DFT results

Compound	System	Functional	Remark	Hirshfeld charge of the platinum atom in the product [e]
gas-phase oxidative addition Pt(CH3)2(cod) + Cl2 → Pt(CH3)2(cod)Cl2	cod: 1,5-cyclooctadiene	ωB97X-D3(BJ)	a species has a lower, rearranged form; a species has a lower isomer	0.54